- a free-standing (111) film of 5 cation layers cut from monoclinic (P21/c) HfO2, with 1 HCl taken up on each face per 49 Å² cell: r2SCAN on r2SCAN+rVV10 geometries (remark: not checked against measurements) surface formation energy (mean of both faces, relative to the crystal and free HCl at 0 K) 0.85 J/m^2, E − E_ref (ref.: bulk monoclinic P21/c with isolated HCl at 0 K) 256.9 meV per cation, average adsorption energy E_ads per HCl molecule, referenced to the clean slab (negative if favourable) -1.941 eV
- H interstitial in an amorphous In-Zn mixed oxide (In:Zn = 5:1 by moles of metal), mean over sites: HSE06 + transition-state theory with r2SCAN prefactors (remark: a learned potential made the glass; not checked against measurements; in r2SCAN it would probably ionise first at most sites; a larger cell would probably lower r2SCAN's barrier at some sites) log10(k/s⁻¹) of the lowest-barrier metal-to-metal H hop at 100 °C, q = -1 1.8, log10(k/s⁻¹) of the lowest-barrier metal-to-metal H hop at 250 °C, q = -1 5.0, log10(k/s⁻¹) of the lowest-barrier metal-to-metal H hop at 400 °C, q = -1 6.8
- α-quartz SiO2 (space group P3221), P on Si's site next to interstitial H, charge 0, C1 symmetry, local vibrational mode: the 5th highest of 6, mainly a stretch of O-P, in a phonon gap: r2SCAN fraction of the mode's kinetic energy on one O atom 1.60 Å from the defect P atom 0.41, fraction of the mode's kinetic energy on one O atom 1.63 Å from the defect P atom 0.21, mode kinetic energy fraction on the defect P 0.10, fraction of the mode's kinetic energy on a nearby Si atom (largest contribution among 3 such atoms) 0.07, fraction of the mode's kinetic energy on one O atom 1.67 Å from the defect P atom 0.06, mode kinetic energy fraction on the 2nd-largest contributor of 3 nearby Si atoms 0.04
- CoSi2(111) (bare, Si-Co-Si termination), I atom (bonded to Co and Si of the surface; one of 2 alike) of reacted SiH2I2 (split into SiH2 (on Co and Si) and 2 × I (on Co and Si)), coverage 0.91 per nm²: RPBE ΔSCF on r2SCAN+rVV10 geometries (remark: not checked against measurements; other products may be lower) I 3d5/2 binding energy shift relative to I bonded to Si in gas-phase SiH2I2 (work function of the adsorbate-free surface added) -2.07 eV
- face-centered cubic platinum, Sb substitutional (Sb_Pt): PBEsol (remark: this method missed its lab check) formation energy change ΔE_form for a -1.5% hydrostatic change in cell volume 125 meV, formation energy change ΔE_form for a +1.5% hydrostatic change in cell volume -123 meV, formation energy shift under -2% in-plane biaxial strain on (111) 133 meV, formation energy shift under +2% in-plane biaxial strain on (111) -122 meV, formation energy relative to the unstrained crystal at -1% strain under [100] uniaxial stress 12 meV, formation energy relative to the unstrained crystal at +1% strain under [100] uniaxial stress -16 meV
- 4H-silicon carbide (space group #186), complex of a H interstitial defect and a H interstitial defect (H_i–H_i), in its lowest form at each charge: HSE06 (remark: the pair may not be bound; not checked against measurements) ΔEf (q = +2, EF = E_VBM) at a hydrostatic volume change ΔV/V0 = -1.5% 138 meV, ΔEf (q = +2, EF = E_VBM) at a hydrostatic volume change ΔV/V0 = +1.5% -136 meV, formation energy at -2% (001) biaxial strain relative to the unstrained crystal, charge state +2, Fermi level at the valence band maximum 521 meV, formation energy at +2% (001) biaxial strain relative to the unstrained crystal, charge state +2, Fermi level at the valence band maximum -144 meV, ΔE_form (-1% strain, uniaxial stress ∥ [100], q = +2, EF at VBM, most stable orientation) 201 meV, ΔE_form (+1% strain, uniaxial stress ∥ [100], q = +2, EF at VBM, most stable orientation) 0 meV
- pristine W(110) compared with an amorphous Si3N4 surface carrying 4.3 NH2 and 4.3 NH groups per nm², initial uptake of tetrakis(dimethylamido)molybdenum after the inhibitor (dimethylamino)trimethylsilane (100 Pa; a layer with a one-molecule gap in each cell wherever it stays), precursor at 10 Pa: transition-state theory on r2SCAN+rVV10 (no better than guessing on published processes) (remark: this method missed its lab check on sticking probabilities; first steps on ideal surfaces, not a film's selectivity; one patch of a glass that a learned potential made; the reference surface relaxed to a lower form; the slab has a lower form; this approach missed its lab check on selectivity; uptake on W(110) may be too high) log10 of the ratio of the uptake rate on W(110) to that on Si3N4 at 150 °C 5.5, log10 of the ratio of the uptake rate on W(110) to that on Si3N4 at 250 °C 5.7, log10 of the ratio of the uptake rate on W(110) to that on Si3N4 at 350 °C 5.9
- the reaction Mo((CH3)3CN)2(N(CH3)2)2* → Mo((CH3)3CN)2(N(CH3)2)* + N(CH3)2* on Mo(110): rev-vdW-DF2 (remark: this method missed its lab check) intrinsic activation energy of the surface step, from the adsorbed reactant 0.71 eV, Ea,app (from the gas-phase reactant) -3.97 eV
- atomic Al adsorbed on Al/Ni-terminated NiAl(110) precovered with 6.4 O per nm², 0.94 nm² cell: rev-vdW-DF2 (remark: this method missed its lab check on clean surfaces; the search may have missed a lower arrangement of the layer) E_form relative to bulk Al -0.52 eV, change in adsorption energy relative to the clean surface (positive = weaker binding) -0.70 eV
- electron-impact fragmentation of MgCl(SH) gas into the cation Mg(SH)⁺ and the atomic anion Cl⁻: r2SCAN-D4//ωB97X-D3(BJ) (remark: not checked against measurements) thermochemical threshold at 0 K 8.51 eV
- the gas-phase silylation Cu(hfac)(vtms) + SiH4 → Cu(SiH3)(vtms) + Hhfac, Hhfac: hexafluoroacetylacetone (enol), hfac: hexafluoroacetylacetonate, vtms: vinyltrimethylsilane, SiC5H12: transition-state theory with Eckart tunneling on PW6B95-D3(BJ)//ωB97X-D3(BJ) (remark: not checked against measurements) log10 rate constant (cm3 molecule-1 s-1, 100 °C, high-P limit) -32.3, log10 rate constant (cm3 molecule-1 s-1, 200 °C, high-P limit) -28.2, log10 rate constant (cm3 molecule-1 s-1, 300 °C, high-P limit) -25.5, log10 rate constant (cm3 molecule-1 s-1, 400 °C, high-P limit) -23.6
- oxygen vacancy with incorporated hydrogen near the interface between amorphous HfO2 and the amorphous InGa3Zn2O8 beneath it, 1.4 Å into the amorphous InGa3Zn2O8 from interface 1: HISS (remark: one site in one model; includes a wider rearrangement of the stack; the passivant doesn't stay bonded at the defect; not checked against measurements) H binding energy at fixed charge state q = +1 (free-atom reference, positive = bound) 3.49 eV, detachment energy of hydrogen as a free atom when the Fermi level lies at the conduction band edge of amorphous InGa3Zn2O8 2.12 eV